When Ru3Te5Se (Cm) is calculated with PET-OMat-S (machine-learned potential), the bulk elastic modulus is 91 GPa.
When L12 PtCu₃ is calculated with GGA-PBEsol, the V/N is 12.3 Å³ per atom.
When trigonal ordered W₀.₅Mo₀.₅N (P3m1) (+1% (0001) biaxial strain) is calculated with PET-MAD-S 1.6 (machine-learned potential), the strain-induced change in total energy is 3.489 meV per atom and the mean in-plane stress σ∥ (positive = tensile) is 5.410 GPa.
Experiment gives PbS (NaCl type, Fm-3m) a band gap of 0.42 eV (300 K, direct). We ran rVV10 on orthorhombic PbS (Cmcm) and found that its theoretical band gap is 1.04 eV.